| compound | case | theory | remark | thermochemical threshold at 0 K [eV] |
|---|---|---|---|---|
| the gas-phase dissociative electron attachment e⁻ + WOCl4(NCMe) → WOCl3(NCMe)⁻ + Cl | NCMe: acetonitrile | B2GP-PLYP-D3(BJ)//ωB97X-D3(BJ) | not checked against measurements; a ground state's spin is unsure | 0.91 |
| electron-induced heterolytic cleavage CF3CF2CHF2 → CF3CF2CHF⁺ + F⁻ in the gas phase | parent molecule: 1,1,1,2,2,3,3-heptafluoropropane | PBE0-D3(BJ)//ωB97X-D3(BJ) | not checked against measurements | 11.22 |
| the gas-phase dissociative ionization e⁻ + CFClBrI → CFBrI + Cl⁺ + 2 e⁻ | - | PBE0-D3(BJ)//ωB97X-D3(BJ) | - | 16.03 |
| gas-phase negative ion formation via e⁻ + GeHI2 → GeHI⁻ + I | - | ωB97M-V//ωB97X-D3(BJ) | not checked against measurements | -0.22 |
| the gas-phase dissociative electron attachment e⁻ + Ga(CH2Ph)Cl2 → Ga(CH2Ph)Cl⁻ + Cl | - | PBE0-D3(BJ)//ωB97X-D3(BJ) | not checked against measurements | 2.07 |
| gas-phase dissociative ionization e⁻ + AlCl2(SMe) → AlCl(SMe)⁺ + Cl + 2 e⁻ | - | CCSD(T)//ωB97X-D3(BJ) | not checked against measurements | 12.26 |
| electron-induced heterolytic dissociation Ir(CO)(PF3) → Ir(PF3)⁻ + CO⁺ in the gas phase | - | CCSD(T)//ωB97X-D3(BJ) | not checked against measurements; includes a large, rough spin-orbit shift; a ground state's spin is unsure | 14.44 |
| gas-phase dissociative electron attachment e⁻ + MoCp(CO)2(NO) → Mo(CO)2(NO)⁻ + Cp | - | r²SCAN-D4//ωB97X-D3(BJ) | not checked against measurements | 3.09 |
| the gas-phase dissociative electron attachment e⁻ + LaF2 → LaF + F⁻ | - | CCSD(T)//ωB97X-D3(BJ) | not checked against measurements | 3.22 |
| gas-phase dissociative ionization e⁻ + tmeda → (CH3)2NCH2CH2N(CH2)CH3⁺ + H + 2 e⁻ | parent molecule: tetramethylethylenediamine | ωB97M-V//ωB97X-D3(BJ) | - | 8.98 |
| gas-phase ion-pair formation e⁻ + MnMe(CO)2 → MnMe(CO)⁻ + CO⁺ + e⁻ | - | CCSD(T)//ωB97X-D3(BJ) | not checked against measurements | 13.83 |
| gas-phase dissociative ionization e⁻ + Zr(vinyl)Cl3 → ZrCl3 + C2H3⁺ + 2 e⁻ | - | B2GP-PLYP-D3(BJ)//ωB97X-D3(BJ) | not checked against measurements | 12.03 |
| the gas-phase dissociative electron attachment e⁻ + AlMe2(NMe3) → AlMe(NMe3) + CH3⁻ | - | CCSD(T)//ωB97X-D3(BJ) | not checked against measurements | 2.26 |
| the gas-phase dissociative electron attachment e⁻ + SeOCl → SeCl⁻ + O | - | r²SCAN-D4//ωB97X-D3(BJ) | not checked against measurements | 1.88 |
| process e⁻ + WCl3(NH2) → WCl3⁻ + NH2 (DEA, gas phase) | - | CCSD(T)//ωB97X-D3(BJ) | not checked against measurements | 1.69 |
| the gas-phase dissociative electron attachment e⁻ + Co(CO)2(NO)(OH2) → Co(CO)2(OH2)⁻ (as loosely held pieces) + NO | - | PBE0-D3(BJ)//ωB97X-D3(BJ) | not checked against measurements; a ground state's spin is unsure | 1.02 |